formula	case	method	widest F–Ta–Si angle [°]
gaseous Ta(SiH3)F4	name: tetrafluoro(silyl)tantalum	ωB97X-D3(BJ)	114